Relaxed structures from a DFT study of Mo on Al's site near the interface of amorphous Al2O3 on amorphous InGaZnO4

They can include metastable forms and reference structures, such as a clean host or a free molecule. Learned potentials proposed many of the starting structures, and made any amorphous part.

A periodic cell (Al51Ga20In20MoO158Zn20, charge +2, net moment 1 μB), relaxed in r2SCAN:
270
Lattice="11 0 0 0 11 0 0 0 25.6374" pbc="T T T"
O 7.664 9.557 0.048
O 0.285 9.928 0.196
Ga 8.417 3.7 0.293
In 2.565 3.946 0.453
Zn 3.569 0.533 0.688
Zn 7.022 0.291 0.759
O 5.914 7.507 1.012
In 9.466 9.07 1.043
O 8.959 5.295 1.117
O 3.911 5.477 1.082
O 1.334 7.743 1.141
O 5.786 3.135 1.228
Ga 5.681 5.033 1.202
In 10.94 6.116 1.16
In 3.433 7.532 1.182
O 3.07 2.223 1.63
O 9.153 2.614 1.607
O 3.339 9.782 1.59
O 0.419 0.916 1.728
Zn 0.059 2.859 1.672
Zn 1.451 9.786 1.843
O 0.989 4.473 2.136
O 5.794 0.219 2.327
O 8.742 10.589 2.372
O 9.632 7.521 2.514
Ga 5.767 2.028 2.646
O 6.358 5.481 2.882
Zn 8.455 5.802 3.006
Ga 10.315 0.289 3.067
O 4.255 7.628 3.115
Ga 2.8 2.012 3.433
Zn 8.854 2.847 3.511
O 0.349 9.714 3.471
In 4.243 9.836 3.514
O 1.06 6.691 3.678
O 7.192 2.002 3.788
O 4.564 2.624 3.927
Ga 1.314 4.845 3.97
Ga 10.738 7.951 3.954
O 2.833 0.313 4.064
Zn 4.992 4.644 4.107
In 7.372 10.874 4.162
O 1.532 2.968 4.305
O 9.365 4.515 4.257
In 6.013 7.283 4.332
Zn 2.86 7.071 4.37
O 6.018 9.336 4.425
O 10.062 1.419 4.477
O 3.182 5.127 4.566
O 7.915 6.819 4.981
Zn 1.561 10.165 5.032
O 2.945 8.825 5.132
O 8.761 10.035 5.488
Ga 5.629 2.361 5.59
O 6.186 4.136 5.565
Zn 0.078 2.942 5.667
O 10.639 8.089 5.747
O 6.495 0.817 5.921
O 0.832 4.903 5.886
In 8.306 4.915 5.998
O 4.99 6.772 6.119
In 2.736 4.051 6.44
In 9.745 0.535 6.516
O 4.048 2.304 6.61
In 8.666 8.207 6.614
O 0.81 10.734 6.726
Zn 0.277 6.526 6.754
O 9.625 2.644 6.974
In 3.859 8.284 6.966
Zn 2.658 0.905 7.157
O 1.419 2.524 7.182
O 4.099 10.379 7.332
Zn 5.636 5.387 7.416
O 9.397 6.268 7.384
O 1.731 7.671 7.605
In 6.321 10.792 7.691
O 7.401 4.442 7.823
O 6.991 8.768 7.769
Ga 0.789 9.281 7.907
O 3.978 4.496 8.04
O 8.397 0.4 8.158
In 8.047 2.551 8.526
O 6.035 1.87 8.616
Ga 4.365 2.7 8.58
O 10.08 9.005 8.581
In 0.22 3.05 8.835
Zn 8.522 5.515 9.047
O 3.287 1.155 9.131
O 4.171 8.306 9.069
O 5.902 6.104 9.285
Ga 3.841 10.198 9.253
O 1.916 9.745 9.357
O 10.915 1.08 9.466
O 9.418 3.803 9.646
Zn 2.229 7.577 9.587
In 6.294 8.136 9.666
O 5.678 10.382 9.809
O 1.692 3.89 10.007
In 9.315 10.95 10.037
Zn 1.598 0.501 10.118
Ga 9.972 7.898 10.125
O 8.298 7.071 10.224
O 4.528 3.403 10.391
Ga 4.679 5.272 10.362
O 0.464 6.903 10.361
Zn 6.07 1.27 10.546
O 8.02 1.536 10.579
O 3.183 6.392 10.774
Ga 2.869 2.993 11.203
O 9.75 9.365 11.289
In 1.201 5.32 11.601
O 2.152 1.389 11.684
In 9.159 2.86 11.738
O 3.393 9.364 11.79
O 5.426 5.923 12.027
Zn 7.522 6.291 11.975
Ga 4.223 7.505 11.964
O 5.9 8.476 11.955
O 5.199 1.219 12.233
O 10.948 3.664 12.252
O 8.112 4.551 12.403
Zn 5.006 10.322 12.387
O 2.83 4.219 12.543
O 10.09 1.046 12.711
Ga 0.906 1.268 13.011
Ga 9.802 8.946 13.099
O 8.312 7.752 13.22
Ga 2.291 9.122 13.286
Zn 4.347 4.885 13.433
O 0.551 8.276 13.391
O 3.255 7.375 13.497
O 0.602 5.606 13.644
Ga 5.928 2.038 13.669
O 7.786 2.188 13.741
Ga 6.699 8.44 13.76
O 1.517 10.75 13.864
O 5.87 3.839 14.029
Al 0.057 3.991 14.041
Al 7.746 4.066 14.06
O 6.256 10.192 14.055
O 0.952 2.49 14.338
Al 0.665 6.993 14.631
O 9.503 9.942 14.599
In 9.313 1.072 14.762
O 9.439 3.804 14.84
O 7.476 5.582 15.052
O 3.128 9.259 15.091
O 5.75 7.618 15.225
O 4.13 5.714 15.332
Al 3.649 7.529 15.31
O 5.323 1.455 15.361
O 10.23 7.249 15.604
Al 1.939 10.458 15.587
O 1.984 6.795 15.745
Al 6.191 10.939 15.653
O 3.074 3.409 15.809
Al 5.829 5.705 15.819
Al 8.673 6.5 16.031
Al 1.418 2.522 16.07
O 0.675 4.266 16.095
Al 2.458 5.061 16.068
Al 9.851 8.983 16.069
O 7.831 0.329 16.208
O 2.254 0.991 16.299
Al 4.609 2.78 16.38
O 8.204 8.246 16.368
O 0.501 9.669 16.358
O 10.538 1.87 16.491
Al 9.841 3.587 16.657
O 5.747 4.118 16.773
O 5.559 9.771 16.808
Al 6.526 8.223 16.922
O 8.086 2.839 17.237
O 8.955 5.167 17.203
O 3.979 7.681 17.292
O 6.649 6.397 17.382
Al 7.287 4.356 17.606
Al 7.918 1.18 17.747
O 2.542 5.217 17.845
Al 4.213 9.322 17.845
O 2.763 10.188 17.753
O 4.305 1.957 17.904
Al 2.657 1.062 18.122
O 1.56 2.574 18.058
Al 1.021 9.589 18.062
Al 2.76 6.879 18.325
O 10.344 3.524 18.494
O 10.202 9.094 18.52
O 6.499 0.585 18.647
Al 10.894 1.789 18.607
Al 1.189 4.3 18.628
O 1.402 7.957 18.581
O 6.745 8.515 18.721
O 0.863 0.195 18.838
O 9.32 0.825 18.755
O 0.166 5.745 18.954
Al 7.231 6.806 19.135
Al 9.482 5.052 19.187
O 7.467 4.758 19.332
O 8.967 6.841 19.314
Al 10.713 7.449 19.258
Al 5.116 1.558 19.442
Al 9.502 10.3 19.62
O 4.592 9.378 19.659
Al 6.406 10.028 19.73
O 3.373 0.927 19.885
O 3.522 6.734 19.932
O 1.964 4.219 20.336
O 0.458 1.913 20.442
O 6.012 6.434 20.401
O 5.947 2.867 20.459
O 8.004 10.152 20.475
Al 0.966 0.196 20.708
Al 4.883 7.799 20.735
Al 6.207 4.673 20.775
O 5.627 0.39 20.89
O 9.756 4.71 20.923
O 2.097 9.765 20.873
Al 3.768 10.518 20.922
O 0.088 7.506 21
Al 2.989 5.485 21.055
O 10.44 10.36 21.078
Al 1.323 2.995 21.451
O 6.193 8.797 21.589
Al 6.646 1.715 21.719
Al 0.068 5.773 21.739
Al 1.652 8.159 21.746
O 4.434 4.67 21.783
O 3.622 8.159 22.019
O 1.819 6.275 22.11
Al 7.628 9.646 22.109
O 8.268 2.382 22.211
O 7.193 4.839 22.344
Al 8.923 4.182 22.393
O 0.997 0.45 22.538
O 2.703 2.44 22.496
O 0.436 3.954 22.604
O 3.874 10.935 22.738
Al 4.162 3.316 22.9
Al 10.616 10.238 22.862
O 7.156 0.186 23.023
O 9.063 9.063 22.983
O 5.568 2.201 23.111
O 9.85 5.925 23.063
Al 2.463 0.837 23.301
O 0.754 8.821 23.274
Al 5.409 0.149 23.649
Al 9.435 7.471 23.705
Al 4.121 8.139 23.651
Al 8.593 1.581 23.792
Al 6.651 5.702 23.763
O 5.323 6.854 23.98
O 9.982 0.519 24.16
O 9.316 3.556 24.192
Al 0.107 3.935 24.3
O 7.77 7.036 24.259
O 5.324 9.388 24.255
O 4.12 3.497 24.657
O 2.852 8.105 24.815
O 2.163 0.539 24.968
Al 1.048 8.413 25.027
Al 5.717 2.636 25.081
O 7.51 1.983 25.183
O 6.657 4.598 25.169
O 1.008 5.158 25.182
O 10.298 7.656 25.232
Mo 6.479 8.152 25.156
O 5.215 0.862 25.275
O 0.598 2.585 25.333
Al 0.436 0.758 25.469

A periodic cell (Al51Ga20In20MoO158Zn20, charge +3), relaxed in r2SCAN:
270
Lattice="11 0 0 0 11 0 0 0 25.6374" pbc="T T T"
Ga 8.494 3.907 0.215
O 0.337 9.912 0.207
In 2.64 3.903 0.465
Zn 3.6 0.425 0.721
O 5.962 7.599 0.944
O 3.951 5.459 1.118
In 0.035 6.084 1.146
O 1.357 7.724 1.135
In 9.605 9.006 1.072
O 5.778 3.067 1.242
Ga 5.702 4.96 1.233
O 9.044 5.398 1.164
In 3.472 7.515 1.188
Zn 8.084 1.14 1.317
O 9.195 2.752 1.536
O 3.326 9.701 1.624
O 0.372 0.92 1.731
O 3.128 2.161 1.677
Zn 0.132 2.849 1.656
Zn 1.469 9.735 1.861
O 1.062 4.444 2.121
O 8.85 10.591 2.293
O 5.571 0.048 2.567
Ga 5.608 1.85 2.579
O 9.658 7.539 2.564
O 6.402 5.474 2.872
Zn 8.495 5.835 3.042
O 4.317 7.594 3.126
Ga 10.393 0.261 3.162
O 7.38 1.714 3.202
Ga 2.808 1.97 3.485
O 0.373 9.68 3.482
Zn 8.831 2.857 3.574
O 1.107 6.656 3.648
In 4.214 9.787 3.598
O 4.61 2.574 3.96
Ga 1.353 4.813 3.962
Ga 10.789 7.904 3.977
O 2.781 0.286 4.138
Zn 5.049 4.597 4.092
In 7.294 10.773 4.16
O 1.514 2.943 4.292
O 9.399 4.487 4.259
Zn 2.913 7.009 4.366
In 6.046 7.246 4.37
O 10.048 1.424 4.508
O 3.228 5.068 4.557
O 5.966 9.274 4.668
O 7.961 6.79 4.975
O 2.929 8.76 5.143
Zn 1.546 10.104 5.081
O 6.323 4.028 5.453
O 8.77 10.044 5.483
Ga 5.569 2.361 5.667
Zn 0.079 2.933 5.672
O 10.688 8.085 5.755
O 6.625 0.92 5.864
O 0.849 4.912 5.87
In 8.336 4.885 6.013
O 4.992 6.7 6.132
In 2.73 4.09 6.467
In 9.718 0.529 6.599
O 4 2.312 6.618
In 8.714 8.208 6.637
O 0.812 10.741 6.744
Zn 0.304 6.52 6.785
O 9.598 2.671 6.973
In 3.925 8.284 6.951
Zn 2.619 0.9 7.136
O 1.409 2.553 7.186
O 4.155 10.389 7.294
O 9.418 6.231 7.372
Zn 5.648 5.435 7.491
O 1.78 7.648 7.597
In 6.374 10.804 7.649
O 6.99 8.762 7.741
O 7.367 4.466 7.827
Ga 0.809 9.249 7.888
O 3.995 4.499 8.052
O 8.407 0.408 8.266
In 8.02 2.571 8.523
O 10.096 8.893 8.457
O 6.004 1.876 8.554
Ga 4.337 2.702 8.591
In 0.209 3.076 8.829
Zn 8.505 5.545 9.04
O 3.28 1.149 9.096
O 4.193 8.311 9.055
Ga 3.86 10.203 9.209
O 5.911 6.124 9.341
O 1.933 9.745 9.328
O 10.912 1.085 9.388
O 9.418 3.846 9.637
Zn 2.243 7.569 9.573
In 6.311 8.177 9.662
O 5.681 10.402 9.793
O 1.681 3.914 10.01
Zn 1.597 0.512 10.054
Ga 9.968 7.923 10.061
O 8.291 7.1 10.21
In 9.341 0.169 10.332
O 0.457 6.918 10.346
O 4.511 3.401 10.409
Ga 4.679 5.275 10.388
Zn 6.007 1.294 10.517
O 7.921 1.7 10.587
O 3.177 6.387 10.778
Ga 2.843 3.015 11.219
O 9.732 9.364 11.241
O 2.146 1.389 11.641
In 1.172 5.336 11.593
In 9.127 2.997 11.704
O 3.391 9.358 11.777
Zn 7.496 6.357 11.965
Ga 4.215 7.51 11.963
O 5.898 8.479 11.96
O 5.406 5.924 12.056
O 5.178 1.219 12.23
O 10.985 3.586 12.269
O 10.036 0.987 12.421
O 8.122 4.643 12.436
Zn 4.99 10.327 12.377
O 2.778 4.211 12.589
Ga 0.83 1.257 12.888
Ga 9.79 8.958 13.049
O 8.299 7.788 13.229
Ga 2.266 9.12 13.25
Zn 4.326 4.88 13.439
O 0.528 8.279 13.352
O 3.23 7.377 13.486
O 0.475 5.61 13.587
Ga 5.935 2.03 13.652
O 7.801 2.201 13.691
Ga 6.68 8.464 13.768
O 1.462 10.752 13.788
O 5.865 3.833 14.013
Al 0.036 3.97 14.064
Al 7.721 4.09 14.062
O 6.239 10.212 14.067
O 0.7 2.309 14.364
O 9.519 10.02 14.525
Al 0.623 6.988 14.579
In 9.338 1.144 14.731
O 9.395 3.777 14.846
O 7.456 5.597 15.062
O 3.058 9.262 15.08
O 5.725 7.632 15.227
O 4.098 5.716 15.337
Al 3.591 7.531 15.299
O 5.332 1.478 15.358
Al 1.861 10.474 15.514
O 10.204 7.292 15.562
O 1.936 6.771 15.69
Al 6.196 10.964 15.664
O 3.035 3.39 15.773
Al 5.8 5.736 15.813
O 0.655 4.244 15.942
Al 2.408 5.048 16.043
Al 8.659 6.537 16.013
Al 9.824 9.031 15.986
Al 1.377 2.49 16.064
O 7.85 0.371 16.191
O 2.225 0.963 16.293
O 8.187 8.297 16.324
Al 4.591 2.796 16.363
O 0.454 9.706 16.354
O 10.512 1.892 16.577
Al 9.827 3.621 16.657
O 5.726 4.145 16.766
O 5.543 9.791 16.817
Al 6.519 8.247 16.903
O 8.095 2.899 17.248
O 8.985 5.216 17.188
O 3.934 7.684 17.277
O 6.659 6.421 17.369
Al 7.276 4.415 17.581
Al 7.941 1.232 17.727
O 2.404 5.237 17.826
Al 4.194 9.317 17.847
O 2.747 10.18 17.82
O 4.286 1.972 17.888
O 1.565 2.586 18.04
Al 2.645 1.056 18.121
Al 0.989 9.6 18.061
Al 2.736 6.876 18.329
O 10.403 3.614 18.475
O 1.335 7.916 18.521
O 6.501 0.642 18.602
Al 10.89 1.816 18.587
O 10.199 9.137 18.578
O 6.763 8.538 18.698
O 0.846 0.219 18.835
O 9.294 0.883 18.802
Al 1.23 4.26 18.776
Al 7.248 6.827 19.12
Al 9.455 5.029 19.242
O 7.457 4.798 19.309
O 9.001 6.829 19.276
Al 10.701 7.503 19.312
Al 5.107 1.601 19.428
O 0.242 5.708 19.443
Al 6.421 10.104 19.631
Al 9.49 10.345 19.649
O 4.637 9.387 19.679
O 3.398 0.941 19.888
O 3.56 6.725 19.9
O 0.5 1.96 20.423
O 5.947 2.914 20.449
O 2.152 4.112 20.354
O 6.052 6.472 20.41
O 7.974 10.091 20.463
Al 0.96 0.233 20.707
Al 6.224 4.715 20.797
Al 4.904 7.809 20.766
O 5.688 0.418 20.873
O 9.619 4.596 20.937
O 2.089 9.784 20.857
Al 3.763 10.52 20.911
O 0.016 7.68 21.035
Al 3.018 5.494 21.056
O 10.404 10.47 21.11
Al 1.396 2.97 21.49
Al 0.012 5.803 21.522
Al 6.644 1.774 21.687
Al 1.627 8.179 21.741
O 4.469 4.713 21.828
O 6.156 8.729 21.775
O 1.76 6.296 21.98
O 3.599 8.126 22.018
Al 7.62 9.594 22.1
O 8.252 2.339 22.309
O 7.17 4.822 22.398
O 1.025 0.486 22.543
Al 8.919 4.18 22.467
O 2.761 2.431 22.562
O 0.465 3.959 22.561
O 3.899 10.892 22.723
Al 4.215 3.333 22.925
O 9.845 5.991 22.915
Al 10.639 10.252 22.866
O 9.078 9.069 22.973
O 7.17 0.095 23.099
O 5.592 2.162 23.107
Al 2.503 0.814 23.326
O 0.793 8.863 23.283
Al 4.133 8.089 23.639
Al 5.405 0.166 23.658
Al 9.482 7.48 23.657
Al 8.463 1.327 23.777
Al 6.639 5.703 23.806
O 5.342 6.856 24.037
O 9.975 0.474 24.19
O 9.389 3.779 24.224
Al 0.192 3.943 24.264
O 7.776 7.058 24.28
O 5.307 9.362 24.354
O 4.224 3.543 24.675
O 2.877 8.072 24.814
O 2.184 0.503 24.987
Al 1.091 8.403 25.012
Al 5.728 2.536 25.127
Mo 6.576 8.268 25.127
O 5.113 0.863 25.239
O 7.564 1.981 25.196
O 1.113 5.135 25.171
O 10.348 7.632 25.194
O 0.628 2.568 25.31
O 6.745 4.655 25.254
Al 0.466 0.745 25.468
O 7.82 9.402 25.609

A periodic cell (Al51Ga20In20MoO158Zn20, charge +3), relaxed in r2SCAN:
270
Lattice="11 0 0 0 11 0 0 0 25.6374" pbc="T T T"
O 0.358 10.042 0.307
In 2.476 3.835 0.446
O 5.498 7.145 0.438
Zn 3.506 0.51 0.73
Zn 6.755 0.048 0.858
O 7.917 7.387 1.033
O 5.802 3.108 1.142
Ga 5.595 5.054 1.106
In 9.536 8.956 1.074
In 0.136 6.144 1.159
In 3.491 7.465 1.155
O 1.423 7.817 1.186
O 9.202 4.443 1.262
O 3.787 5.331 1.264
Zn 10.71 3.135 1.519
O 10.825 1.228 1.617
O 3.406 9.759 1.592
O 3.017 2.16 1.662
Zn 1.546 9.716 1.896
O 0.962 4.456 2.185
O 5.685 0.227 2.395
O 9.89 7.248 2.538
O 8.825 10.286 2.526
Ga 5.942 2.046 2.605
O 6.459 5.481 2.747
Zn 8.505 5.69 2.887
Ga 10.313 0.254 3.096
O 4.462 7.657 3.059
O 7.624 1.741 3.25
Ga 2.94 2.011 3.475
O 0.426 9.723 3.462
In 4.323 9.841 3.528
O 1.34 6.704 3.668
O 4.754 2.588 3.905
Ga 10.937 7.858 3.948
Zn 8.911 2.777 4.026
Zn 5.16 4.641 4.036
Ga 1.473 4.846 3.951
O 2.902 0.308 4.088
In 7.522 10.802 4.242
O 9.408 4.525 4.253
In 6.157 7.313 4.322
O 1.725 2.991 4.385
Zn 3.117 7.041 4.377
O 6.089 9.367 4.516
O 10.195 1.35 4.572
O 3.363 5.097 4.561
O 8.019 6.878 5.02
Zn 1.639 10.127 5.022
O 3.069 8.815 5.118
O 6.448 4.028 5.377
Ga 5.65 2.388 5.657
Zn 0.214 2.902 5.685
O 10.763 8.074 5.714
O 8.853 10.098 5.691
O 0.913 4.916 5.842
O 6.694 0.941 5.87
In 8.373 5.001 6.011
O 5.102 6.76 6.11
In 2.806 4.074 6.413
O 4.076 2.307 6.588
In 8.8 8.228 6.679
O 0.969 10.719 6.736
In 9.904 0.517 6.782
Zn 0.385 6.522 6.754
O 9.682 2.669 6.971
In 3.999 8.307 6.953
Zn 2.712 0.894 7.129
O 1.495 2.554 7.208
O 4.247 10.403 7.312
O 9.504 6.252 7.395
Zn 5.684 5.494 7.517
O 1.871 7.635 7.581
In 6.45 10.818 7.665
O 7.41 4.505 7.81
O 7.043 8.769 7.78
Ga 0.914 9.23 7.877
O 4.051 4.502 8.016
O 8.438 0.434 8.321
O 10.19 8.903 8.441
In 8.053 2.598 8.508
O 6.046 1.893 8.55
Ga 4.379 2.716 8.581
In 0.252 3.084 8.816
Zn 8.564 5.551 9.046
O 3.326 1.162 9.101
O 4.242 8.313 9.062
O 10.936 1.038 9.245
Ga 3.916 10.213 9.219
O 2 9.745 9.334
O 5.947 6.12 9.382
O 9.461 3.848 9.63
Zn 2.303 7.555 9.573
In 6.349 8.183 9.69
O 5.716 10.415 9.834
Zn 1.612 0.524 10.014
O 1.71 3.893 10.024
Ga 10.023 7.927 10.047
O 8.344 7.097 10.217
In 9.375 0.203 10.345
O 0.507 6.915 10.34
O 4.535 3.394 10.409
Ga 4.721 5.263 10.431
Zn 6.031 1.321 10.531
O 7.932 1.739 10.587
O 3.208 6.367 10.791
Ga 2.87 2.979 11.223
O 9.741 9.362 11.218
O 2.13 1.362 11.635
In 1.202 5.318 11.599
In 9.139 3.007 11.704
O 3.392 9.336 11.812
Zn 7.519 6.354 11.974
Ga 4.215 7.494 11.994
O 5.898 8.46 11.972
O 5.419 5.911 12.101
O 5.181 1.208 12.239
O 10.063 0.977 12.322
O 10.989 3.586 12.276
O 8.11 4.628 12.45
Zn 5.002 10.314 12.361
O 2.794 4.171 12.596
Ga 0.824 1.214 12.9
Ga 9.777 8.958 13.02
O 8.287 7.788 13.236
O 0.508 8.268 13.347
Ga 2.257 9.111 13.273
Zn 4.326 4.851 13.463
O 3.209 7.345 13.503
O 0.498 5.582 13.589
Ga 5.93 1.986 13.685
O 7.803 2.165 13.72
Ga 6.657 8.436 13.792
O 1.43 10.724 13.837
O 5.855 3.788 14.024
Al 0.01 3.954 14.07
Al 7.695 4.066 14.069
O 6.218 10.187 14.086
O 0.615 2.261 14.378
O 9.492 10.03 14.496
Al 0.607 6.97 14.565
In 9.308 1.145 14.815
O 9.366 3.783 14.86
O 7.405 5.57 15.07
O 3.014 9.224 15.101
O 5.699 7.598 15.25
Al 3.559 7.498 15.319
O 5.307 1.442 15.389
O 4.062 5.679 15.359
O 10.158 7.257 15.506
Al 1.811 10.412 15.583
O 1.895 6.75 15.704
Al 6.163 10.92 15.691
O 2.995 3.356 15.807
Al 5.761 5.706 15.848
O 0.621 4.219 15.942
Al 9.769 8.991 15.917
Al 8.632 6.496 15.996
Al 1.331 2.465 16.079
Al 2.366 5.022 16.054
O 7.812 0.325 16.238
O 2.153 0.931 16.307
O 8.164 8.258 16.331
Al 4.545 2.743 16.406
O 0.364 9.643 16.407
O 10.474 1.896 16.609
Al 9.784 3.62 16.678
O 5.683 4.101 16.8
O 5.504 9.738 16.826
Al 6.502 8.217 16.942
O 8.94 5.199 17.187
O 8.057 2.848 17.256
O 3.87 7.652 17.276
O 6.618 6.381 17.402
Al 7.256 4.371 17.588
Al 7.857 1.184 17.787
O 2.311 5.236 17.835
Al 4.137 9.29 17.843
O 2.652 10.102 17.773
O 4.217 1.872 17.909
O 1.51 2.567 18.047
Al 2.557 0.99 18.135
Al 0.898 9.536 18.125
Al 2.675 6.866 18.34
O 10.356 3.626 18.522
Al 10.844 1.804 18.594
O 6.45 0.526 18.673
O 1.259 7.862 18.656
O 6.777 8.49 18.73
O 0.807 0.205 18.82
O 9.258 0.887 18.816
Al 1.179 4.236 18.793
O 10.169 9.101 18.759
Al 7.211 6.778 19.15
O 7.454 4.702 19.327
Al 5.028 1.459 19.444
Al 9.41 4.984 19.374
O 8.959 6.765 19.377
Al 10.628 7.475 19.498
O 0.206 5.667 19.621
O 4.559 9.313 19.635
Al 9.447 10.385 19.711
Al 6.374 9.956 19.785
O 3.282 0.818 19.92
O 3.55 6.7 19.878
O 2.156 4.068 20.299
O 0.473 1.953 20.429
O 5.916 2.756 20.407
O 5.997 6.371 20.388
O 7.96 10.181 20.555
Al 0.989 0.231 20.686
Al 6.114 4.579 20.715
Al 4.867 7.74 20.735
O 2.005 9.717 20.839
O 5.522 0.298 20.922
Al 3.042 5.43 20.989
Al 3.724 10.378 20.986
O 9.571 4.592 21.103
O 10.414 10.523 21.124
O 10.887 7.617 21.289
Al 1.46 2.918 21.455
O 6.202 8.739 21.506
O 4.432 4.537 21.645
Al 0.125 5.62 21.62
Al 6.476 1.621 21.724
Al 1.691 8.16 21.746
O 1.861 6.333 21.912
O 3.631 8.3 21.998
Al 7.632 9.505 22.142
O 8.164 2.091 22.221
Al 8.65 3.818 22.316
O 7.074 4.655 22.276
O 1.07 0.463 22.541
O 2.809 2.366 22.485
O 0.66 4.003 22.517
O 3.865 10.837 22.844
Al 4.182 3.338 22.92
Al 10.634 10.371 22.861
O 9.138 9.106 22.975
O 5.605 2.278 23.148
O 7.06 10.995 23.13
O 10.378 5.977 23.241
Al 10.19 7.689 23.29
O 0.719 8.845 23.315
Al 2.512 0.848 23.362
O 4.93 6.391 23.486
Al 6.452 5.67 23.561
Al 4.164 7.914 23.643
Al 8.36 1.187 23.771
Al 5.365 10.724 23.777
O 9.266 3.79 23.988
O 7.553 7.069 23.951
Al 0.036 4.343 24.116
O 9.949 0.513 24.159
O 5.461 9.04 24.306
O 4.078 3.418 24.692
O 2.857 8.114 24.782
O 2.088 0.728 25.029
Al 5.635 2.488 25.038
O 6.644 4.717 25.096
Al 1.124 8.518 25.108
O 7.545 2.001 25.161
O 1.132 5.252 25.201
O 10.406 7.716 25.194
O 5.212 0.705 25.268
O 0.412 2.797 25.26
Mo 6.905 7.976 25.362
Al 0.325 0.934 25.479
Ga 8.228 3.775 25.51
O 7.678 9.682 25.596
